{"formula": "WMoRh2", "sg": "P4/mmm", "xc": "PET-OMAD-S (machine-learned potential)", "bulk modulus [GPa]": 265}
{"formula": "Nd2Ru2GeSi", "sg": "P4mm", "case": "at 4 GPa", "xc": "PBEsol+SOC", "calculated energy band gap [eV]": 0.00}
{"formula": "CaMgPO4F", "sg": "C2/c", "case": "+1.12% shear strain between [100] and [010]", "xc": "DFT (PBEsol)", "energy relative to the unstrained structure [meV atom⁻¹]": -0.078, "shear stress component [GPa]": 0.170}
{"formula": "In4GaAsSb4", "sg": "R3m", "case": "at 3 GPa", "xc": "HISS", "remark": "doubtful", "calculated energy band gap [eV]": 0.39}
{"formula": "Ta2Co3Ni", "sg": "R-3m", "xc": "hybrid DFT (HSE06)", "heat of formation [eV/atom]": 0.19}
{"formula": "InAl3Ga2N6", "sg": "Cm", "xc": "DFT (r2SCAN)", "static dielectric constant κ": 9.5}
{"formula": "LiCu2SbS4", "sg": "I-4", "xc": "DFT (PBEsol)", "V/N [Å3/atom]": 19.5}
{"formula": "Ca2Al2In", "sg": "Immm", "xc": "DFT (PBEsol)", "V/N [Å3/atom]": 25.3}
{"formula": "Cd2Hg3Te5", "sg": "R3m", "case": "-2% biaxial strain parallel to (0001)", "xc": "Stillinger-Weber (force field)", "V/N [Å3/atom]": 33.0}
{"formula": "MgPb4S5", "sg": "R3m", "xc": "PET-OMAD-S (machine-learned potential)", "remark": "without LO-TO splitting", "highest optical phonon frequency at Γ [1/cm]": 335}
{"formula": "MgZn2SeTe2", "sg": "Imm2", "xc": "PET-OMat-S (machine-learned potential)", "V/N [Å3/atom]": 28.9}
{"formula": "Rh4Co", "sg": "C2/m", "xc": "hybrid DFT (HSE06)", "D(E) averaged from about 0.4 eV below to about 0.4 eV above EF [states/eV per atom]": 0.766, "spin polarisation in the vicinity of the Fermi level [%]": 0.38, "largest local spin magnetic moment μ_spin [μB]": 2.396}